Simulation summary

Q: What does HSE06 give for Li$_5$In$_4$ (P-3m1) (r2SCAN structure)?
A: The specific Sharvin conductance, (0001) plane is 0.315 ×10¹⁵ S/m², the specific Sharvin conductance, (10-10) plane is 0.304 ×10¹⁵ S/m², the specific Sharvin conductance, (11-20) plane is 0.306 ×10¹⁵ S/m² and the specific Sharvin conductance, (10-11) plane is 0.301 ×10¹⁵ S/m².

Q: What does LC-ωPBE-D3(BJ)/SMD//B3LYP-D4 give for the aqueous cleavage of the Si-O bond of Si(CH3)3-OSiH3 (a cluster model of a low-k organosilicate) by HO2⁻ (keeping its O-O bond) (3 further explicit waters, etchant at 1 mol/L, associative path) (remark: this method missed its lab check)?
A: The free energy of activation ΔG$_{act}$ (25 °C, max. rise from reactants or any prior minimum) is 68.1 kJ/mol and the log10(k$_{Eyring}$/s⁻¹) per bond at 25 °C with 1 mol/L etchant is 0.9.

Task: estimate the ωB97M-V//ωB97X-D3(BJ) result for gaseous Te(SiMe3)Cl (name: chloro(trimethylsilyl)tellurium) (remark: not checked against measurements).
Answer: vertical ionization energy 8.14 eV, IP_ad 7.89 eV, E(neutral) − E(anion) with both at the neutral equilibrium geometry 0.56 eV, AEA 1.74 eV and anion VDE 2.85 eV

Task: estimate the rev-vdW-DF2//r2SCAN+rVV10 result for dichlorobis(cyclopentadienyl)hafnium adsorbed on a full inhibitor layer of acetylacetone (enol) (bound by Hacac → C5H7O2* + ½ H2; 2.5 per nm²) on pristine Ru(0001) (1.57 nm² cell) (remark: not checked against measurements).
Answer: adsorption energy of the intact molecule, negative when bound -0.84 eV

Q: What does HSE06 (relaxed in HSE06) give for F_i in a-In-Zn-O (In:Zn = 1:1) (at a site where it rests at charge -1 as a fluoride ion, with F bonded to In at 2.12 Å, Zn at 2.27 Å, Zn at 2.38 Å, Fermi level at the conduction band minimum, against ½F2) (remark: a learned potential made the glass; not checked against measurements; one site in one model)?
A: The E$_f$ (q = -1) is -2.95 eV.

Task: estimate the r2SCAN+rVV10 result for the etch step (*O)3Si(OCH3) + HF(g) + H2O(g) → (*O)3SiF + CH3OH(g) + H2O(g) (HF replacing OCH3, with H2O as the proton's relay) on hydroxylated α-cristobalite SiO$_2$(101) (4.9 OH/nm², single silanols) (1.63 nm² cell).
Answer: HOMO level of the slab before the etch step (E$_{vac}$ = 0) -7.68 eV, slab LUMO energy vs. vacuum before the reaction step -1.42 eV, highest occupied energy level of the slab relative to vacuum after the reaction step and removal of any gaseous product -8.19 eV and lowest unoccupied energy level of the slab relative to vacuum after the reaction step and removal of any gaseous product -1.58 eV

Q: What does r2SCAN + Boltzmann transport with a constant mean free path give for Ca$_2$Cu$_2$Ga (Immm) (r2SCAN structure, axes a < b < c) (remark: not checked against measurements)?
A: The [ρ(B) − ρ(0)]/ρ(0) (orbital, B ⊥ J, mean of three axes, Bλ = 100 T nm) is 1.7 %, the [ρ(B) − ρ(0)]/ρ(0) (orbital, B ⊥ J, mean of three axes, Bλ = 1000 T nm) is 51 %, the longitudinal orbital magnetoresistance Δρ/ρ at Bℓ = 100 T nm, averaged over three axes is 0.84 % and the longitudinal orbital magnetoresistance Δρ/ρ at Bℓ = 1000 T nm, averaged over three axes is 18 %.

Q: What does ωB97M-V//ωB97X-D3(BJ) give for the gas-phase dissociation Ta(NtBu)(OH)2⁻ → Ta(NtBu)(OH) + OH⁻ (remark: not checked against measurements; spin-contaminated)?
A: The E$_{diss}$ at 0 K is 4.65 eV.

Task: estimate the a mean-field microkinetic model on RPBE//rev-vdW-DF2 (worse than guessing on published processes) result for two-step (AB) thermal ALD of Rh on single-crystal Rh(111), A = Rh(CH$_2$CHCH$_2$)(CO)$_2$, B = HCHO (doses: 10 Pa for 2 s then 100 Pa for 10 s, with 5 s purges) (remark: this model missed its lab check; the model has no sink for the precursor's carbon, so any that stays limits growth; no growth of Rh, with solid C favoured; that may be false, as this functional puts deposition too far uphill).
Answer: net Rh deposition per ALD cycle at 100 °C 0.00 atoms/nm²

Q: What does PBE0-D3(BJ) give for the gas-phase reaction TaCl4(NEt2) → TaCl3(NEt2) + Cl?
A: The d$_{reactant}$(Ta-Cl), leaving ligand is 2.338 Å, the Σ(Wiberg-Mayer bond orders) to the leaving ligand is 0.87, the relaxed stretching force constant of the bond being broken is 192 N/m, the q$_{Bader}$(leaving ligand) in the reactant is -0.59 e and the electronic dissociation energy with fragments kept at their geometries in the reactant is 471 kJ/mol.

Q: What does harmonic transition-state theory on r2SCAN+rVV10//rev-vdW-DF2 give for the reaction CH2NC* → CH2* + CN* on Si-terminated NiSi2(111) (remark: the same calculation in rev-vdW-DF2 missed its lab check on barriers)?
A: The log10(k$_f$/s⁻¹) at 200 °C is 3.0, the log10(k$_f$/s⁻¹) at 300 °C is 5.0, the log10(k$_f$/s⁻¹) at 400 °C is 6.3 and the log10 k$_b$ (s⁻¹ per site, unit coverages) at 300 °C is 2.8.

Task: estimate the ωB97M-V//PBE0-D3(BJ) result for the gas-phase reaction Ti(NEtMe)4 → TiH(NEtMe)3 + MeN=CHMe (remark: not checked against measurements).
Answer: 298 K reaction enthalpy 164.7 kJ/mol, ΔG (298 K, 1 bar) 114 kJ/mol, ΔG (500 K, 1 bar) 77 kJ/mol and ΔG (700 K, 1 bar) 40 kJ/mol

Task: estimate the transition-state theory on r2SCAN+rVV10 (no better than guessing on published processes) result for the initial uptake of tetrakis(dimethylamido)hafnium with no inhibitor on adsorbate-free W(110) against model SiOCH (methylated a-SiO$_2$, 2.8 Si-bound CH$_3$ and 1.4 OH per square nanometre) (precursor at 10 Pa) (remark: this method missed its lab check on sticking probabilities; first steps on ideal surfaces, not a film's selectivity; one patch of a glass that a learned potential made; the slab may have a lower form; this approach missed its lab check on selectivity; uptake on SiOCH may be too high; uptake on W(110) may be too high).
Answer: log10[uptake rate on W(110) / uptake rate on SiOCH] at 150 °C 0.0, log10[uptake rate on W(110) / uptake rate on SiOCH] at 250 °C 0.0 and log10[uptake rate on W(110) / uptake rate on SiOCH] at 350 °C 0.0

Task: estimate the PBEsol+SOC + Boltzmann transport result for bcc W(110) with one adsorbed O atom per cell (114 Å² surface cell) (remark: the same calculation in r2SCAN missed its lab check).
Answer: diffuse scattering fraction 1 - p (0 for specular scattering) 0.278, direction-averaged (ρ − ρ$_{bulk}$)·d per surface of a thick film 4.38 μΩ cm nm, resistivity increase due to surface scattering times film thickness, per surface, for thick films carrying current along [001] 4.74 μΩ cm nm, resistivity increase due to surface scattering times film thickness, per surface, for thick films carrying current along [1-10] 4.03 μΩ cm nm, cross section for diffuse scattering per defect 24.0 Å² and resistivity-thickness product increment from surface defects, per unit areal density (1 nm⁻²), referenced to the clean surface 3.78 μΩ cm nm

Task: estimate the ωB97M-V//PBE0-D3(BJ) result for the gas-phase reaction SiMe2(NH2)2 → SiMe2(NH2) + NH2 (remark: not checked against measurements).
Answer: BDE_298 465.4 kJ/mol, ΔG (298 K, 1 bar) 416 kJ/mol, ΔG (500 K, 1 bar) 382 kJ/mol and ΔG (700 K, 1 bar) 349 kJ/mol

Q: What does HSE06 ΔSCF give for an O atom (bonded to 1 Si at 1.62 Å and 2 Hf at 2.13 to 2.32 Å; 2.4 Å from the defect's centre; 1.0 Å into the amorphous HfO2 from the interface) at an O vacancy (charge 0; 2.7 Å into the amorphous HfO2 from the interface) in a stack of a-HfO$_2$/a-SiO$_2$ stack (remark: atoms' shifts narrowly missed their lab check; one small model of the interface)?
A: The O 1s binding energy shift with respect to the same atom without the defect is -0.07 eV.

Q: What does PBEsol ΔSCF on r2SCAN+rVV10 geometries give for a Hf atom (in C6H18HfN3; bonded to 3 N, and to 2 N of the surface) of the adsorbed product of the step Hf(NMe2)4 → Hf(NMe2)3* + NMe2* on clean AlN(10-10) surface (coverage 1.08 per nm²) (remark: its lab check passed, but had no case like this; its calibration, in a metal, may not carry over; the product may have lower forms; less sure for a transition metal in a compound)?
A: The Hf 4f7/2 XPS binding energy referred to the vacuum level of the surface before adsorption and calibrated to a single measured peak is 20.78 eV.

Q: What does LDA give for wurtzite Al0.75Sc0.25N with Ga on 33.3% of the cation sites (stress-free, one quasi-random Al20Ga16Sc12N48 cell, single domain) (remark: not checked against measurements)?
A: The C$_{11}$ is 316 GPa, the C$_{12}$ is 150 GPa, the C$_{13}$ is 130 GPa, the C$_{33}$ is 256 GPa and the C$_{44}$ is 90 GPa.

Q: What does optB88-vdW//rev-vdW-DF2 give for splitting of CCCHCHCC* into co-products CHCHCC* and C2* on the (111) face of molybdenum (remark: not checked against measurements)?
A: The reaction energy E$_{rxn}$, non-interacting separate adsorbates is 0.00 eV.

Q: What does rev-vdW-DF2 give for PtCl(CO)* → PtCl* + CO* on Si-terminated PtSi(011) (lattice parameters b < a < c)?
A: The transition-state Pt–C bond length for the bond being broken is 2.60 Å, the rigid-slab imaginary frequency at the first-order saddle point, given as a positive number is 53 1/cm, the net QTAIM charge on the adsorbate in the transition state is -1.31 e and the change in forward activation energy on including zero-point energy is -0.03 eV.

Task: estimate the scalar-relativistic CCSD(T) result for an isolated neutral Zn–Sb atom pair (lowest electronic state found, spin-unrestricted) (remark: unlike r2SCAN's).
Answer: net number of unpaired spins at a separation of 2.2 Å 3

Q: What does HSE06 on r2SCAN geometries give for an O atom (bonded to 2 In and 1 Ga; 3.18 Å from the defect) at an O vacancy holding one H (charge -1; as H on metal; the missing O was bonded to 1 In, 1 Ga and 1 Zn; nearest metals In at 1.7 Å, In at 2.0 Å, In at 2.3 Å, Zn at 2.3 Å and Zn at 3.7 Å) in a-InGaZnO (In:Ga:Zn = 5:1:6) (remark: such values missed their lab check; a learned potential made the glass; the structure isn't a minimum in HSE06; metals trap two of the electrons, and in HSE06 such forms are almost never as stable as charge +1)?
A: The C_Q(¹⁷O) is 3.98 MHz.

Task: estimate the transition-state theory on optB88-vdW//r2SCAN+rVV10 result for the reaction OH* + PhPO3H2 → C6H6O3P* + H2O (PhPO3H2 = phenylphosphonic acid) on a-Al$_2$O$_3$ with an OH site density of 7.2 sites/nm² (1.11 nm² cell, gas at 10 Pa) (remark: r2SCAN+rVV10 missed its lab check on sticking probabilities; one patch of a glass that a learned potential made; the slab has a lower form; with estimated vibrations).
Answer: log10 of the reverse rate constant in s⁻¹ at 250 °C 9.6 and log10 of the reactive sticking coefficient at 250 °C 0.0

Q: What does r2SCAN ΔSCF give for a vacancy on the Ga sublattice next to a vacancy on the O sublattice (V$_{Ga}$–V$_{O}$) in InGaZnO$_4$ (IGZO) (P2/m) (Ga and Zn ordered in rows, charge -1, on the O site with 2 Ga at 1.88 to 2.15 Å and 2 Zn at 1.97 Å, atom: Zn with 5 O at 1.95 to 2.11 Å, 3.0 Å from the defect) (remark: such values missed their lab check, which had only other elements)?
A: The Zn 2p binding energy shift with respect to the pristine bulk is -0.91 eV, the initial-state Zn 2p binding-energy shift with respect to the pristine crystal is -0.92 eV and the ΔE$_B$(Zn 2p) due to final-state effects (vs. the pristine host) is 0.01 eV.